Calculated properties

Compound & Space group & Case & Functional & Result & experiment \\
\hline
chalcopyrite silver gallium telluride & - & - & PBEsol & K$_0$ 50 GPa & bulk modulus 35.7 GPa (chalcopyrite) \\
hexagonal YbHg$_2$ intermetallic & P6/mmm, hexagonal & (11$\bar{2}$0) surface, 9.7 Å thick film & PBEsol & electron work function 3.9 eV & - \\
monoclinic calcium cadmium iodide (Ca$_2$CdI$_6$) & C2/m, monoclinic & sheet, 1L nanosheet & r2SCAN+D3(BJ) & cleavage energy E$_{cl}$ 0.2 J m-2 & - \\
rhombohedral indium gallium aluminum phosphide (In$_3$Ga$_3$AlP$_7$) & R3m, rhombohedral & indium-site cadmium (site 3 of 3), 1-in-9 replacement & r2SCAN+D4 & substitutional energy 1.1 eV & - \\